Compound	Case	Method	Remark	Stable charge with the Fermi level at the VBM of 4H-SiC [e]	Stable charge with the Fermi level at the CBM of 4H-SiC [e]
Si in place of C close to the boundary between the SiO₂ film and the 4H-SiC(11̄00) substrate	0.7 Å inside the 4H-SiC as measured from interface 1, site with 4 bonds to Si	HISS	one site in one model; shallow levels aren't counted; includes a wider rearrangement of the stack; a charge may be bound only by the small cell	2	0.00